{"formula": "K3RbMgP2", "sg": "R3m", "xc": "r2SCAN meta-GGA", "conduction-band effective mass [m_e]": 0.26}
{"formula": "YBrClI", "sg": "P-1", "case": "+1% uniaxial strain along [010]", "xc": "r2SCAN+D3(BJ)", "conduction-band effective mass [m_e]": 1.26}
{"formula": "In2AlGaS4", "sg": "P1", "xc": "DFT (PBEsol)", "remark": "doubtful: the gap is so narrow that the bands may be inverted", "conduction-band effective mass [m_e]": 0.24}
{"formula": "Cs2NaSbClF5", "sg": "I4mm", "xc": "r2SCAN meta-GGA", "conduction-band effective mass [m_e]": 3.19}
{"formula": "CsKCa2Bi2", "sg": "P4mm", "xc": "MVS", "conduction-band effective mass [m_e]": 0.64}
{"formula": "Ca2Y3ScO8", "sg": "Cm", "xc": "r2SCAN meta-GGA", "conduction-band effective mass [m_e]": 0.86}
{"formula": "Mg2Pb3Se3S2", "sg": "Imm2", "case": "uniaxial strain ∥ [100]: +1.5%", "xc": "r2SCAN meta-GGA", "conduction-band effective mass [m_e]": 0.28}
{"formula": "GeSeTe", "sg": "P1", "xc": "TASK", "remark": "doubtful", "conduction-band effective mass [m_e]": 0.74}